Task: estimate the r²SCAN+rVV10 result for hexagonal NbSe2 (P63/mmc).
Answer: unit-cell edge length a 3.478 Å and c-axis lattice parameter 25.12 Å
Measurements on NbSe2 (P63/mmc) find a = 3.44, c = 25.24 Å (4H, phase reported at Nb excess x 0.05-0.17).

Task: estimate the PBEsol+DMFT result for the Pb(Bi) defect in triclinic Pd3Bi2MnO8 (P-1) (1 in every 4 substituted).
Answer: largest long-lived d-shell local moment in the paramagnetic state 2.945 μ_B and largest equal-time local magnetic moment of any d shell 3.130 μ_B

Task: estimate the PET-OMat-S (machine-learned potential) result for the neutral V(Se) defect (3-fold site) in rhombohedral Cr4SbSe8 (R-3m) (26-atom supercell, elemental reference states).
Answer: defect formation enthalpy ΔHf 1.12 eV

Task: estimate the r2SCAN result for the cubic RuSe2 (0 0 1) surface (Pa-3) (9.0-Å-thick slab).
Answer: average nearest-neighbour interatomic distance 2.407 Å, distance between the top and bottom atomic planes of the slab 7.347 Å and shortest nearest-neighbor distance 2.344 Å

Task: estimate the HSE06 result for B substituting for Al in In3Ga3Al2N8 (C222) (12.5% B).
Answer: theoretical largest energy gap near the Fermi level 2.186 eV and theoretical occupied-unoccupied gap 2.186 eV

Q: What does PBEsol give for Hf3TiV2Si4Ge2 (Pmm2)?
A: The ρ_calc is 8.462 g/cm^3, the average nearest-neighbour interatomic distance is 2.575 Å, the unit-cell edge length a is 3.704 Å, the b is 4.476 Å, the c-axis lattice parameter is 11.16 Å and the average nearest-neighbor distance around Ti (CN = 12) is 2.844 Å.

Q: What does LDA (VWN) give for tetragonal Ti2NbZn (I4/mmm)?
A: The density of states within about 0.2 eV of the Fermi energy is 1.108 states/eV per atom and the mean Fermi speed is 2.693 10⁵ m/s.

Task: estimate the LDA result for a neutral S vacancy (site 3 of 4) in VMo2TaS8 (Imm2) (24-atom cell).
Answer: density of states within about 0.4 eV of the Fermi energy 0.478 states/eV per atom, spin polarisation in the vicinity of the Fermi level -2.20 %, total spin moment per cell 1.332 μ_B and maximum site-projected spin moment 0.491 μ_B